Relaxed structures from a DFT study of interstitial F at the metastable form of the coincidence interface of Al-terminated θ-CuAl2(001) with Ta-terminated WC-type TaN(0001)

They can include metastable forms and reference structures, such as a clean host or a free molecule. Learned potentials proposed many of the starting structures, and made any amorphous part.

A slab (Al62Cu31FN45Ta60), relaxed in r2SCAN with the first 48 atoms held:
199
Lattice="6.0007 6.0007 0 -12.0015 6.0007 0 0 0 35.87" pbc="T T F"
N 1.967 2.003 13.746
N -9.244 5.205 13.701
N -1.64 5.608 13.749
N 5.959 5.995 13.748
N -4.458 6.418 13.737
N -7.236 7.208 13.728
N -5.248 9.198 13.729
N -0.849 2.811 13.8
N -3.647 3.6 13.75
N 3.955 4.006 13.758
N -6.449 4.395 13.77
N 1.171 4.793 13.791
N 3.167 6.791 13.792
N 0.359 7.603 13.777
N -2.434 8.411 13.771
Ta -2.058 4.021 15.233
Ta -4.83 4.807 15.187
Ta -7.667 5.622 15.172
Ta -0.032 5.969 15.22
Ta -10.415 6.375 15.155
Ta -2.847 6.792 15.186
Ta 1.994 7.993 15.224
Ta -8.406 8.381 15.191
Ta -3.663 9.628 15.174
Ta -6.42 10.367 15.196
Ta -1.217 1.165 15.271
Ta 0.796 3.179 15.269
Ta 2.786 5.175 15.32
Ta -5.641 7.603 15.251
Ta -0.816 8.777 15.311
Cu -6.507 4.689 17.241
Cu -2.725 8.471 17.238
Cu -9.609 7.434 17.337
Cu -5.468 11.582 17.341
Cu -2.266 2.542 17.418
Cu -0.575 4.23 17.422
Al -4.4 3.554 17.631
Al -8.997 4.958 17.6
Al -4.42 6.395 17.588
Al -1.588 6.365 17.612
Al 1.157 6.792 17.597
Al -7.696 9.639 17.56
Al -7.13 7.01 17.697
Al -5.054 9.099 17.7
Al 0.059 1.906 17.804
Al 1.781 4.058 17.799
Al 3.898 6.176 17.794
Al -0.806 8.773 18.719
Ta -1.244 1.205 6.514
Ta 0.756 3.206 6.514
Ta -2.041 4.003 6.514
Ta -4.841 4.802 6.507
Ta 2.757 5.206 6.515
Ta -7.642 5.603 6.5
Ta -0.041 6.003 6.515
Ta -10.445 6.406 6.503
Ta -2.84 6.802 6.507
Ta -5.642 7.604 6.5
Ta 1.959 8.003 6.515
Ta -8.445 8.406 6.504
Ta -0.84 8.802 6.508
Ta -3.642 9.604 6.5
Ta -6.445 10.406 6.504
N 1.955 2.007 7.98
N -0.843 2.805 7.99
N -3.642 3.603 7.987
N 3.955 4.007 7.981
N -6.442 4.402 7.979
N 1.157 4.805 7.99
N -9.245 5.205 7.973
N -1.641 5.603 7.987
N 5.955 6.007 7.98
N -4.442 6.403 7.978
N 3.157 6.805 7.991
N -7.245 7.206 7.974
N 0.359 7.604 7.988
N -2.441 8.404 7.979
N -5.245 9.206 7.974
Ta -1.239 1.199 9.416
Ta 0.762 3.2 9.416
Ta -2.037 3.998 9.415
Ta -4.837 4.797 9.406
Ta 2.762 5.2 9.417
Ta -7.637 5.598 9.396
Ta -0.036 5.998 9.416
Ta -10.44 6.4 9.399
Ta -2.836 6.798 9.405
Ta -5.637 7.599 9.397
Ta 1.964 7.998 9.416
Ta -8.439 8.401 9.401
Ta -0.836 8.798 9.41
Ta -3.637 9.599 9.396
Ta -6.439 10.401 9.402
N -9.241 5.202 10.847
N 1.957 2.007 10.86
N -0.841 2.802 10.879
N -3.64 3.599 10.87
N 3.957 4.005 10.863
N -6.441 4.398 10.861
N 1.161 4.802 10.88
N -1.638 5.602 10.87
N 5.955 6.005 10.86
N -4.441 6.402 10.858
N 3.16 6.801 10.881
N -7.241 7.203 10.851
N 0.36 7.602 10.875
N -2.436 8.402 10.861
N -5.242 9.202 10.851
Ta -1.239 1.201 12.338
Ta 0.761 3.2 12.337
Ta -2.037 3.999 12.325
Ta -4.84 4.798 12.311
Ta 2.763 5.2 12.34
Ta -7.637 5.597 12.295
Ta -0.035 6 12.329
Ta -10.441 6.402 12.293
Ta -2.836 6.801 12.311
Ta -5.639 7.6 12.303
Ta 1.962 7.997 12.33
Ta -8.439 8.402 12.305
Ta -0.837 8.799 12.333
Ta -3.636 9.598 12.295
Ta -6.441 10.4 12.306
Cu -3.437 1.907 19.349
Cu 0.055 5.403 19.339
Cu -8.824 8.341 19.329
Cu -6.386 10.79 19.34
Cu -5.908 5.176 19.43
Cu -3.233 7.896 19.43
Al -1.909 3.866 19.829
Al -10.274 6.226 19.88
Al -1.17 1.048 20.395
Al 0.887 3.098 20.374
Al -8.314 4.279 20.575
Al -7.089 7.1 20.626
Al -5.171 9.039 20.635
Al -5.165 3.069 20.745
Al -3.859 5.82 20.705
Al 1.921 6.039 20.742
Al -1.127 7.121 20.727
Al 3.758 4.188 20.755
Cu -3.097 2.139 21.724
Cu -0.203 5.037 21.676
Cu -9.203 7.995 21.667
Cu -6.084 11.123 21.721
Cu -6.131 5.107 21.782
Cu -3.155 8.11 21.777
Al 0.798 1.121 22.921
Al -1.088 3.031 22.907
Al 1.879 4.103 22.903
Al -1.111 9.077 22.946
Al -4.08 4.14 23.04
Al -8.186 6.021 22.982
Al -2.214 6.043 23.012
Al 3.848 6.085 22.963
Al -5.184 7.138 22.951
Al 0.814 7.166 22.976
Al -7.111 9.04 22.955
Al -4.108 10.144 23.002
Cu -0.153 5.096 24.067
Cu -9.165 8.061 24.081
Cu -3.119 2.094 24.18
Cu -6.13 5.099 24.182
Cu -3.163 8.101 24.164
Cu -6.173 11.084 24.181
Al 0.778 3.043 25.223
Al 1.899 6.039 25.241
Al -2.166 4.129 25.303
Al 3.74 4.099 25.272
Al -8.201 4.155 25.28
Al -10.147 5.997 25.305
Al -4.078 6.058 25.346
Al -7.119 7.146 25.328
Al -1.059 7.184 25.261
Al -1.108 1.126 25.418
Al -5.166 3.056 25.357
Al -5.212 9.056 25.375
Cu -0.111 5.109 26.517
Cu -9.223 7.996 26.508
Cu -6.12 5.119 26.649
Cu -3.151 8.127 26.593
Cu -6.225 11.041 26.639
Cu -3.091 2.044 26.748
Al -8.274 5.855 27.502
Al -5.275 7.248 27.544
Al 0.686 7.248 27.504
Al -4.012 4.246 27.557
Al 3.178 5.591 27.615
Al -2.123 6.136 27.554
Al -1.143 9.091 27.6
Al -7.414 9.026 27.682
Al -1.336 3.508 27.843
Al 1.452 3.621 27.791
Al -10.769 6.782 27.896
Al -4.19 9.995 27.91
Cu -1.099 1.163 28.073
Al -6.532 11.114 29.197
Al -5.748 8.745 29.719
F -5.717 7.918 31.155

A slab (Al62Cu31N45Ta60), relaxed in r2SCAN with the first 48 atoms held:
198
Lattice="6.0007 6.0007 0 -12.0015 6.0007 0 0 0 35.87" pbc="T T F"
N 1.967 2.003 13.746
N -9.244 5.205 13.701
N -1.64 5.608 13.749
N 5.959 5.995 13.748
N -4.458 6.418 13.737
N -7.236 7.208 13.728
N -5.248 9.198 13.729
N -0.849 2.811 13.8
N -3.647 3.6 13.75
N 3.955 4.006 13.758
N -6.449 4.395 13.77
N 1.171 4.793 13.791
N 3.167 6.791 13.792
N 0.359 7.603 13.777
N -2.434 8.411 13.771
Ta -2.058 4.021 15.233
Ta -4.83 4.807 15.187
Ta -7.667 5.622 15.172
Ta -0.032 5.969 15.22
Ta -10.415 6.375 15.155
Ta -2.847 6.792 15.186
Ta 1.994 7.993 15.224
Ta -8.406 8.381 15.191
Ta -3.663 9.628 15.174
Ta -6.42 10.367 15.196
Ta -1.217 1.165 15.271
Ta 0.796 3.179 15.269
Ta 2.786 5.175 15.32
Ta -5.641 7.603 15.251
Ta -0.816 8.777 15.311
Cu -6.507 4.689 17.241
Cu -2.725 8.471 17.238
Cu -9.609 7.434 17.337
Cu -5.468 11.582 17.341
Cu -2.266 2.542 17.418
Cu -0.575 4.23 17.422
Al -4.4 3.554 17.631
Al -8.997 4.958 17.6
Al -4.42 6.395 17.588
Al -1.588 6.365 17.612
Al 1.157 6.792 17.597
Al -7.696 9.639 17.56
Al -7.13 7.01 17.697
Al -5.054 9.099 17.7
Al 0.059 1.906 17.804
Al 1.781 4.058 17.799
Al 3.898 6.176 17.794
Al -0.806 8.773 18.719
Ta -1.244 1.205 6.514
Ta 0.756 3.206 6.514
Ta -2.041 4.003 6.514
Ta -4.84 4.802 6.507
Ta 2.757 5.206 6.515
Ta -7.642 5.603 6.5
Ta -0.041 6.003 6.515
Ta -10.445 6.406 6.503
Ta -2.84 6.802 6.507
Ta -5.642 7.604 6.5
Ta 1.959 8.003 6.515
Ta -8.445 8.406 6.504
Ta -0.84 8.802 6.508
Ta -3.642 9.604 6.5
Ta -6.445 10.406 6.504
N 1.955 2.007 7.98
N -0.843 2.805 7.99
N -3.642 3.603 7.987
N 3.955 4.007 7.981
N -6.442 4.402 7.979
N 1.157 4.805 7.99
N -9.245 5.205 7.973
N -1.641 5.603 7.987
N 5.955 6.007 7.98
N -4.442 6.403 7.978
N 3.157 6.805 7.991
N -7.245 7.206 7.974
N 0.359 7.604 7.989
N -2.441 8.404 7.979
N -5.245 9.206 7.974
Ta -1.239 1.199 9.416
Ta 0.762 3.2 9.416
Ta -2.037 3.998 9.415
Ta -4.837 4.797 9.406
Ta 2.762 5.2 9.417
Ta -7.637 5.598 9.396
Ta -0.036 5.998 9.416
Ta -10.44 6.4 9.399
Ta -2.836 6.798 9.406
Ta -5.637 7.599 9.397
Ta 1.964 7.998 9.416
Ta -8.439 8.401 9.401
Ta -0.835 8.798 9.41
Ta -3.637 9.599 9.396
Ta -6.439 10.401 9.402
N -9.241 5.202 10.847
N 1.957 2.007 10.86
N -0.841 2.802 10.879
N -3.64 3.599 10.87
N 3.957 4.005 10.863
N -6.441 4.398 10.861
N 1.161 4.802 10.88
N -1.638 5.602 10.87
N 5.955 6.005 10.86
N -4.441 6.402 10.858
N 3.16 6.801 10.881
N -7.241 7.203 10.851
N 0.36 7.602 10.876
N -2.436 8.402 10.862
N -5.242 9.202 10.851
Ta -1.239 1.201 12.337
Ta 0.761 3.2 12.337
Ta -2.037 3.999 12.325
Ta -4.84 4.798 12.311
Ta 2.763 5.2 12.34
Ta -7.637 5.597 12.295
Ta -0.035 6 12.329
Ta -10.441 6.402 12.293
Ta -2.836 6.801 12.311
Ta -5.639 7.6 12.303
Ta 1.962 7.997 12.33
Ta -8.439 8.402 12.305
Ta -0.837 8.799 12.333
Ta -3.636 9.598 12.295
Ta -6.441 10.401 12.306
Cu -3.441 1.906 19.35
Cu 0.052 5.402 19.345
Cu -8.824 8.343 19.329
Cu -6.386 10.783 19.329
Cu -5.902 5.175 19.432
Cu -3.228 7.895 19.432
Al -1.918 3.872 19.831
Al -10.276 6.231 19.882
Al -1.172 1.055 20.383
Al 0.887 3.097 20.377
Al -8.311 4.27 20.582
Al -7.086 7.101 20.63
Al -5.165 9.04 20.633
Al 3.762 4.193 20.75
Al -3.853 5.815 20.708
Al 1.915 6.041 20.749
Al -1.126 7.121 20.736
Al -5.164 3.069 20.75
Cu -3.097 2.139 21.727
Cu -0.202 5.032 21.687
Cu -9.192 8.007 21.67
Cu -6.068 11.141 21.686
Cu -6.132 5.106 21.788
Cu -3.156 8.104 21.785
Al 0.814 1.127 22.907
Al -1.088 3.022 22.921
Al 1.882 4.103 22.913
Al 3.845 6.084 22.95
Al -7.098 9.044 22.944
Al -8.181 6.027 22.988
Al -2.216 6.035 23.02
Al -5.186 7.133 22.953
Al 0.813 7.152 22.99
Al -1.112 9.067 22.955
Al -4.104 10.147 23.004
Al -4.08 4.133 23.051
Cu -0.157 5.084 24.086
Cu -9.156 8.059 24.095
Cu -6.164 11.099 24.121
Cu -3.128 2.079 24.19
Cu -6.132 5.087 24.189
Cu -3.166 8.088 24.178
Al 0.795 3.034 25.236
Al -8.21 4.14 25.293
Al -2.186 4.115 25.31
Al 3.79 4.078 25.261
Al -10.136 5.997 25.311
Al 1.908 6.003 25.256
Al -7.103 7.12 25.336
Al -1.072 7.158 25.282
Al -5.213 9.043 25.347
Al -1.105 1.13 25.394
Al -5.177 3.027 25.355
Al -4.1 6.048 25.36
Cu -0.132 5.072 26.54
Cu -9.184 8.006 26.55
Cu -3.157 8.098 26.61
Cu -6.2 11.077 26.571
Cu -6.117 5.087 26.654
Cu -3.096 1.97 26.764
Al -8.254 5.842 27.521
Al 0.676 7.208 27.513
Al -7.112 8.879 27.527
Al -4.03 4.17 27.574
Al 3.202 5.447 27.609
Al -2.16 6.077 27.56
Al -1.141 9.064 27.604
Al -1.343 3.413 27.824
Al 1.398 3.563 27.841
Al -5.073 7.021 27.798
Al -4.217 9.959 27.846
Al -10.734 6.737 27.937
Cu -1.089 1.048 28.067
Al -6.458 10.949 29.166
Al -5.661 8.579 29.799
